| formula | space group | case | functional | remark | result |
|---|---|---|---|---|---|
| free-standing (101) slab of tetragonal (P42/nmc) HfO$_{2}$ with 6 cation layers | - | indexed on a 3.6 × 3.6 × 5.2 Å cell, bare, doped with 1 Ba for Hf and 1 O vacancy per 45 Å² cell, dopants in the second cation layer | PBEsol on r2SCAN+rVV10 geometries | the same calculation in r2SCAN+rVV10 missed its lab check; the doped film is only metastable; includes the doped film's leaving its phase with the dopants in the middle | segregation energy of Ba from the film's middle, negative if favorable 0.005 eV per Ba |
| (2×1) Si(100) with one chlorine atom chemisorbed on each atom of the surface dimers | - | etch step (*Si)SiCl3 + H2O(g) → *SiH + SiCl3(OH)(g) (H2O breaking the last Si-Si back bond; once the site has reacted with 2 Cl2), 1.18 nm² cell | r2SCAN+rVV10 | includes the strain of a crowded layer; may include the relief of strain in an etched pit | length of the newly formed Si–H bond in the product 1.47 Å |
| the first intermediate in the aqueous cleavage of the Si-O bond of Si(CH3)2(OH)-OSi(OH)3 (a cluster model of a low-k organosilicate) by H2PO4⁻ | - | 3 further explicit waters, etchant at 1 mol/L, associative path; at this point: adduct | B3LYP-D4/C-PCM | - | Si–O(leaving group) distance 1.758 Å |
| clean monoclinic ZrO$_{2}$($\bar{1}$11) surface | - | O atom (bonded to O and 2 Zr of the surface) of adsorbed atomic O, coverage 0.75 per nm² | r2SCAN ΔSCF on r2SCAN+rVV10 geometries | its lab check passed, but had no case like this | O 1s CLS in the initial-state approximation, relative to the substrate peak 1.99 eV |
| In$_{2}$O$_{3}$ glass | - | reaction In-O + H2S → In-SH + H-O of one molecule with one In-O bond, at one 2.36 Å bond picked for a low transition state, with the attacked In bonded to 6 O, and the leaving O to 4 In at angles of 93°, 93° and 134° to the bond | rev-vdW-DF2 on r2SCAN+rVV10 geometries | the same calculation in r2SCAN+rVV10 missed its lab check on reaction energies; a learned potential made the glass; other bonds change too; the search is unsure in glasses with a metal; the molecule falls apart with no barrier | ΔE$_{rxn}$ (vs. free molecule + empty glass, negative = favourable) 1.61 eV |
| heavily As-doped Si$_{3}$Ge (P-4m2) with 1.04% substitution on the Si sublattice (3.8×10²⁰ cm⁻³) | - | ordered alloy, periodic array of neutral dopants, site beside 2 Si and 2 Ge, at the undoped r2SCAN lattice, site symmetry mm2, no spin-orbit coupling | TASK on r2SCAN geometries | the same calculation in HSE06 missed its lab check; another form is close in energy, and other methods may prefer it | Drude effective mass in the c direction of the dopant-free host with the same number of electrons in rigid bands 0.345 m_e; conductivity effective mass perpendicular to c (pristine host, rigid-band model, same electron density) 0.496 m_e |
| rutile GeO$_{2}$ (P42/mnm) doped with Sb on 6.25% of the Ge sites (2.2×10²¹ cm⁻³) | - | periodic array of neutral dopants, at the undoped r2SCAN lattice, no spin-orbit coupling | LAK on r2SCAN geometries | the same calculation in HSE06 missed its lab check | Drude effective mass in the c direction of the dopant-free host with the same number of electrons in rigid bands 0.488 m_e; conductivity effective mass perpendicular to c (pristine host, rigid-band model, same electron density) 0.592 m_e |
| surface reaction Ni(CH$_{2}$CHCH$_{2}$)(CH$_{2}$CHCH)_ads → Ni(CH$_{2}$CHCH$_{2}$)_ads + CH$_{2}$CHCH_ads on NiAl(100), Al termination | - | - | harmonic transition-state theory on r2SCAN+rVV10//rev-vdW-DF2 | the same calculation in rev-vdW-DF2 missed its lab check on barriers | log10 of the forward rate coefficient in s⁻¹ at 200 °C 4.5; log10 of the forward rate coefficient in s⁻¹ at 300 °C 6.1; log10 of the forward rate coefficient in s⁻¹ at 400 °C 7.2; log10 k$_{b}$ (s⁻¹ per site, unit coverages) at 300 °C 3.5 |
| amorphous In-Ga-Zn-O (In:Ga:Zn = 1:1:2) | - | Zn atom (bonded to 4 O and 1 H; to 4 O without the defect; 1.75 Å from the defect) at an O vacancy with one H 4.8 Å away (charge -1; as H on metal; the missing O was bonded to 1 In and 2 Zn; the metals nearest to the vacant site are In at 1.4 Å, Zn at 2.0 Å, Zn at 2.5 Å, Zn at 3.1 Å and Zn at 3.3 Å) | r2SCAN | not checked against measurements; a learned potential made the glass; metals trap two of the electrons, and in HSE06 such forms are almost never as stable as charge +1; without the cell's charged background, about 0.2 eV higher per unit of positive charge; with the core hole its sign may differ | initial-state Zn 1s core-level shift (CLS) from the mean Zn binding energy in the defect-free film 0.57 eV; Zn 1s BE shift (initial state only, same atom, defective minus pristine) 0.51 eV |
| amorphous In-Ga-Zn-O (In:Ga:Zn = 2:1:2) | - | In atom (bonded to 6 O; to 5 O without the defect; 2.73 Å from the defect) at an O vacancy holding one H (charge +1; as H on metal; the missing O was bonded to 2 In and 1 Zn; nearest metals In at 2.1 Å, Zn at 2.5 Å, Zn at 2.6 Å, In at 2.7 Å and Zn at 3.2 Å) | HSE06 on r2SCAN geometries | such values missed their lab check, which had only other elements; a learned potential made the glass | nuclear quadrupole interaction constant C_Q(¹¹⁵In) 315 MHz |
| amorphous In-Ga-Zn oxide (In:Ga:Zn = 5:1:6) | - | O atom (bonded to 2 In and 1 Zn; 3.47 Å from the defect) at an O vacancy holding one H (charge -1; as H on metal; the missing O was bonded to 3 In and 1 Zn; nearest metals Zn at 1.7 Å, In at 1.9 Å, In at 2.7 Å, Zn at 3.1 Å and In at 3.2 Å) | LAK on r2SCAN geometries | such values missed their lab check; a learned potential made the glass; metals trap two of the electrons, and in HSE06 such forms are almost never as stable as charge +1 | ¹⁷O quadrupolar coupling constant C_Q 3.73 MHz |
| clean Re(0001) | - | ordered monolayer of the amine C4H11N (R-NH2 → RNH2*, R = butyl), 5.08 molecules per nm², 1 per cell | optB88-vdW on rev-vdW-DF2 geometries | not checked against measurements | grafting energy per molecule from the vapour onto the ungrafted surface (favourable when negative) -1.30 eV |
| bare Ir(111) | - | N atom (bonded to 2 H and C, and to Ir of the surface) of intact adsorbed MeNH2, coverage 0.98 per nm² | PBEsol ΔSCF on r2SCAN+rVV10 geometries | its lab check passed, but had no case like this | N 1s core-level binding energy (CLBE, Fermi-level reference, aligned to one measured peak) 399.96 eV |
| the gas-phase ion-pair formation e⁻ + MnCp(CO)(NCMe) → Mn(CO)(NCMe)⁺ (rearranged) + Cp⁻ + e⁻ | - | NCMe: acetonitrile | B2GP-PLYP-D3(BJ)//ωB97X-D3(BJ) | not checked against measurements; a ground state's spin is unsure; spin-contaminated | thermochemical onset at 0 K 6.65 eV |
| cubic ZnTe | - | Sb atom occupying a Zn lattice site, charge +1, no free-carrier scattering | HSE06 (partly with r2SCAN force constants) + T-matrix and Boltzmann transport | the same calculation in r2SCAN missed its lab check on dopants that give free carriers; the defect's scattering is probably a little low; from a small supercell, whose images affect the defect strongly | lattice heat conductivity for 1 × 10¹⁷ defects per cubic centimetre at 300 K 17.7 W m⁻¹ K⁻¹; k$_{L}$ (300 K, defect conc. 1e18 cm⁻³) 16.1 W m⁻¹ K⁻¹; phonon contribution to the thermal conductivity at 300 K with 1 × 10¹⁹ defects per cm³ 12.0 W m⁻¹ K⁻¹; phonon thermal conductivity at 300 K and a defect density of 1 × 10²⁰ cm⁻³ 7.00 W m⁻¹ K⁻¹; 300 K lattice thermal conductivity at a defect density of 1E21 cm-3 2.73 W m⁻¹ K⁻¹ |
| Ta | Im$\bar{3}$m | pair made of a Cr substitutional and the vacancy, in the lowest form on its migration path | PBEsol | this method missed its lab check | defect relaxation volume -14.4 Å^3 |